DFT results

We ran HSE06 on Cl_i in amorphous InGaZnO₄ with a low mass density of 5.24 g/cm³ (remark: a learned potential made the glass; not checked against measurements; a lower hop is often missed; one hop doesn't show how mobile it is) and found that its SD of the lowest hop barrier over sites, Cl hopping at charge -1 is 0.35 eV.